Simulation summary

formula  system  method  remark  result
(101) surface of α-cristobalite SiO$_{2}$ with a single-silanol density of 4.9 nm⁻²  C atom (in C7H11HfO2; bonded to 3 H and O) of the adsorbed product of the step O-Hf(MeCp)2(OMe)* + H2O → O-Hf(MeCp)(OH)(OMe)* + MeCpH (earlier: Hf(MeCp)2Me(OMe) binds at O-H and loses Me as CH4), at a coverage of 0.61/nm²  r2SCAN ΔSCF on r2SCAN+rVV10 geometries  not checked against measurements; the product may have lower forms  core-level C 1s binding-energy shift (relative to C bonded to 3 H and O in gaseous Hf(MeCp)2Me(OMe)) 0.28 eV; initial-state part of the C 1s shift (relative to C bonded to 3 H and O in gaseous Hf(MeCp)2Me(OMe)) 0.72 eV; final-state (screening) part of the C 1s shift (relative to C bonded to 3 H and O in gaseous Hf(MeCp)2Me(OMe)) -0.44 eV
1 ML H(fcc)/Ru(0001)  C atom (in C4H9O; bonded to 3 H and C) of reacted butanal (turned into C4H9O (with H from the slab, on Ru)), at a coverage of 0.99/nm²  r2SCAN ΔSCF on r2SCAN+rVV10 geometries  not checked against measurements; other products may be lower; the hole is probably overscreened in this small cell  core-level C 1s binding-energy shift (relative to C bonded to 3 H and C in gaseous butanal, after adding the adsorbate-free surface's work function) -1.07 eV; final-state (screening) part of the C 1s shift (relative to C bonded to 3 H and C in gaseous butanal, after adding the adsorbate-free surface's work function) -1.42 eV
H/Si(100)-(2×1) (1 ML, one H per dimer atom)  C atom (in C13H17HfO; bonded to H, 2 C and Hf; one of 8 alike) of the adsorbed product of the step Si-H* + Hf(MeCp)2Me(OMe) → Si-Hf(MeCp)2(OMe)* + CH4, at a coverage of 0.85/nm²  HSE06 ΔSCF on r2SCAN+rVV10 geometries  not checked against measurements; the product may have lower forms  core-level C 1s binding-energy shift (relative to C bonded to H, 2 C and Hf in gaseous Hf(MeCp)2Me(OMe), 1.42, 1.42 and 2.50 Å from its heavy neighbours) -0.25 eV
hydroxylated α-Al2O3(0001), with 15.3 bridging OH per nm²  C atom (in CH3O3S; bonded to 3 H and S) of the adsorbed product of the step OH* + MeSO3H → O3SMe* + H2O, coverage 0.73 per nm²  PBEsol ΔSCF on r2SCAN+rVV10 geometries  not checked against measurements; the product may have lower forms  C 1s core-level shift (CLS) referenced to C with 3 H and one S as bonded neighbors in the free methanesulfonic acid molecule -2.34 eV
OH-terminated m-HfO$_{2}$($\bar{1}$11) (terminal OH: 2.3 nm⁻², bridging OH: 2.3 nm⁻²)  C atom (in C5H9O2; bonded to 3 H and C; one of 3 alike) of reacted tBuCOOH (split into C5H9O2 (on Hf) and H (on O)), at a coverage of 0.76/nm²  r2SCAN ΔSCF on r2SCAN+rVV10 geometries  not checked against measurements; other products may be lower  core-level C 1s binding-energy shift (relative to C bonded to 3 H and C in gaseous tBuCOOH) -0.43 eV; initial-state part of the C 1s shift (relative to C bonded to 3 H and C in gaseous tBuCOOH) 0.55 eV; final-state (screening) part of the C 1s shift (relative to C bonded to 3 H and C in gaseous tBuCOOH) -0.98 eV
clean Al(111) surface  C atom (bonded to H and 2 C; one of 3 alike) of intact adsorbed pyridine, at a coverage of 0.91/nm²  r2SCAN ΔSCF on r2SCAN+rVV10 geometries  not checked against measurements; a charge-transfer final state, so the main line may lie higher  core-level C 1s binding-energy shift (relative to C bonded to H and 2 C in gaseous pyridine, 1.39 and 1.39 Å from its heavy neighbours, after adding the adsorbate-free surface's work function) -1.53 eV; final-state (screening) part of the C 1s shift (relative to C bonded to H and 2 C in gaseous pyridine, 1.39 and 1.39 Å from its heavy neighbours, after adding the adsorbate-free surface's work function) -3.00 eV
bare Ge(100), with buckled dimers (p(2×2))  C atom (bonded to 3 H and Si; one of 3 alike) of intact adsorbed SiMe3(NMe2), coverage 0.78 per nm²  PBEsol ΔSCF on r2SCAN+rVV10 geometries  not checked against measurements  shift in carbon 1s binding energy from its value for C bonded to 3 H and one Si in N,N-dimethyltrimethylsilylamine vapour -0.22 eV
TiSi$_{2}$(001) (Strukturbericht C54, clean surface)  C atom (bonded to H, 2 C and Ru; one of 4 alike) of intact adsorbed RuCp2, at a coverage of 0.64/nm²  RPBE ΔSCF on r2SCAN+rVV10 geometries  not checked against measurements; the thin slab distorts; the surface is metastable, as it has a lower form; partly dissociated, with a bond stretched by over 18%  chemical shift of the carbon 1s binding energy relative to C with one H, 2 C and one Ru as neighbours in ruthenocene vapour, with the surface's pre-adsorption work function added -1.54 eV
clean Mo(110) surface  C atom (bonded to 3 H and Si; one of 4 alike) of intact adsorbed SiMe3(NHSiMe3), at a coverage of 0.89/nm²  RPBE ΔSCF on r2SCAN+rVV10 geometries  not checked against measurements; the hole is probably overscreened in this small cell; a charge-transfer final state, so the main line may lie higher  core-level C 1s binding-energy shift (relative to C bonded to 3 H and Si in gaseous SiMe3(NHSiMe3), after adding the adsorbate-free surface's work function) 0.04 eV
RuAl(110) (clean surface)  C atom (in C2H5S; bonded to 3 H and C) of reacted EtSH (split into C2H5S (on Ru) and H (on Ru)), at a coverage of 1.00/nm²  RPBE ΔSCF on r2SCAN+rVV10 geometries  not checked against measurements; other products may be lower  core-level C 1s binding-energy shift (relative to C bonded to 3 H and C in gaseous EtSH, after adding the adsorbate-free surface's work function) -1.46 eV
4H-SiC  Zr substituting for Si, 4H polytype, charge 0, on the Si site with 4 C at 1.88 to 1.89 Å, atom: C with 3 Si at 1.84 to 1.85 Å and 1 Zr at 2.11 Å, 2.1 Å from the defect  PBEsol ΔSCF on r2SCAN geometries  such values missed their lab check  C 1s core-level shift relative to the same site in the perfect crystal -0.62 eV; C 1s core-level binding energy shift relative to the average over C sites in the perfect crystal -0.64 eV
SiO$_{2}$-covered 4H-SiC(11$\bar{2}$0)  C atom (bonded to 3 Si at 1.79 to 1.81 Å; 0.0 Å from the defect's centre; 0.8 Å into the 4H-SiC from the interface) at a C dangling bond (backed by three Si) (charge -1; 0.8 Å into the 4H-SiC from the interface) in a stack  PBEsol ΔSCF on HSE06 geometries  atoms' shifts narrowly missed their lab check; one small model of the interface  ΔBE (C 1s, same atom, with defect minus without) -2.15 eV; C 1s core-level shift in the initial-state approximation, with respect to the same atom in the absence of the defect -1.74 eV; final-state contribution to the C 1s core-level shift relative to the same atom without the defect -0.41 eV
a-Si$_{3}$N$_{4}$ with 4.3 NH$_{2}$ sites and 4.3 NH sites per nm² of surface  C atom (in C7H6O; bonded to H, O and C, and to N of the surface) of reacted benzaldehyde (inserted into a surface Si-N bond), at a coverage of 0.86/nm²  PBEsol ΔSCF on r2SCAN+rVV10 geometries  not checked against measurements; one small patch, and a learned potential made the glass; the surface is metastable, as it has a lower form; other products may be lower  core-level C 1s binding-energy shift (relative to C bonded to H, O and C in gaseous benzaldehyde) -1.14 eV